Computed values

We ran DFT (r2SCAN) on the barium indium telluride BaIn2Te4 (space group No. 66) and found that its static dielectric constant is 11.3.
When the chromium titanium sulfide Cr2TiS4 (space group No. 12) is calculated with r2SCAN, with independent particles, the film's extinction coefficient k at 365 nm is 1.29 and the film's refractive index n at 365 nm is 2.97.
When chalcopyrite MgSnAs2 (space group No. 122) is calculated with Boltzmann equation in r2SCAN, the share of the lattice thermal conductivity that is tunnelling between modes at 300 K by the Boltzmann equation in r2SCAN is 0.86 %, the ratio of the best direction's lattice thermal conductivity to the worst's at 300 K by the Boltzmann equation in r2SCAN is 1.06, the lattice thermal conductivity in its worst direction at 300 K by the Boltzmann equation in r2SCAN is 13.71 W/(m K), the mean width of the phonons, as a share of their frequency, at 300 K by the Boltzmann equation in r2SCAN is 0.70 % and the mean lattice thermal conductivity at 300 K by the Boltzmann equation in r2SCAN is 13.96 W/(m K).
When Bi2SiO5 (space group No. 36) (gap: HSE06, wavelength: 248, thickness: 500) is calculated with an independent-particle absorption spectrum (r2SCAN, shifted to HSE06's gap), the computed height of the onset of absorption above the band gap is 0.09 eV, the refractive index at 248 nm is 2.64 and the birefringence at 248 nm is 0.293.
When intermetallic Y2Zn3 (space group No. 71) is calculated with DFT (r2SCAN), the magnetic moment is 0.00 μB/atom.
When the (211) face of intermetallic NaAgGa6 (space group No. 123) is calculated with DFT (r2SCAN), the work function is 3.91 eV.
We ran r2SCAN+U on CaCoGeO4 (space group Pnma) (remark: without scattering by spins) and found that its lattice thermal conductivity along a at 300 K by the Boltzmann equation in r2SCAN+U is 4.30 W/(m K), its lattice thermal conductivity along b at 300 K by the Boltzmann equation in r2SCAN+U is 6.41 W/(m K), its lattice thermal conductivity along c at 300 K by the Boltzmann equation in r2SCAN+U is 7.67 W/(m K), its lattice thermal conductivity in its best direction at 300 K by the Boltzmann equation in r2SCAN+U is 7.67 W/(m K) and its mean lattice thermal conductivity with one isotope of each element at 300 K by the Boltzmann equation in r2SCAN+U is 6.19 W/(m K).
When FeAl6Ge2 (space group P-62m) is calculated with DFT (r2SCAN) (remark: the magnetic order is undecided), the magnetic moment is 0.00 μB/atom.
When HfO2 (phase not stated) is measured, the thermal conductivity is 1.73 W/(m K) (ceramic). We ran Boltzmann equation in r2SCAN on the hafnium oxide HfO2 (space group No. 60) (temperature: 300) and found that its mean lattice thermal conductivity at 300 K by the Boltzmann equation in r2SCAN is 13.25 W/(m K), its lattice thermal conductivity in its worst direction at 300 K by the Boltzmann equation in r2SCAN is 9.67 W/(m K), its ratio of the best direction's lattice thermal conductivity to the worst's at 300 K by the Boltzmann equation in r2SCAN is 1.57, its mean width of the phonons, as a share of their frequency, in r2SCAN at 300 K is 1.3 % and its share of the lattice thermal conductivity that is tunnelling between modes in r2SCAN at 300 K is 2.43 %.
We ran PBEsol, with the gap widened to HSE06's on the indium aluminum telluride InAlTe3 (space group No. 9) and found that its electronic permittivity with the gap widened to HSE06's is 7.8 and its static permittivity with the gap widened to HSE06's is 11.3.
We ran r2SCAN+rVV10 on chalcopyrite CdSiAs2 (space group No. 122) and found that its lattice thermal conductivity along a at 300 K by the Boltzmann equation in r2SCAN is 7.74 W/(m K), its lattice thermal conductivity along b at 300 K by the Boltzmann equation in r2SCAN is 7.74 W/(m K), its lattice thermal conductivity along c at 300 K by the Boltzmann equation in r2SCAN is 6.87 W/(m K), its free path beyond which half of the heat is carried at 300 K by the Boltzmann equation in r2SCAN is 199.6 nm, its mean lattice thermal conductivity with one isotope of each element at 300 K by the Boltzmann equation in r2SCAN is 7.56 W/(m K) and its share of the heat-carrying phonons' scattering that is by four-phonon collisions at 300 K by the Boltzmann equation in r2SCAN is 15.0 %.
When GaAsO4 (space group No. 20) is calculated with r2SCANh, the static dielectric constant is 5.1.
We ran hybrid DFT (HSE06) on the manganese chromium oxide Mn2CrO4 (space group No. 15) and found that its computed band gap is 2.65 eV.
When the (100) face of rock-salt ScN is calculated with r2SCAN+rVV10, the surface energy is 1.59 J/m2.
We ran DFT (r2SCAN) on Sc3O2N (space group No. 71) and found that its logarithmic mean energy of the phonons that couple is 39.6 meV, its London penetration depth without defects in r2SCAN is 39 nm, its coherence length without defects in r2SCAN is 603 nm, its spread of the superconducting gap over the Fermi surface in r2SCAN is 53 % and its product of λ and the phonons' mean square energy in r2SCAN is 787 meV².
We ran DFT (r2SCAN) on the (01-18) surface of Sc4N3 (space group R-3m) and found that its surface energy is 1.36 J/m2.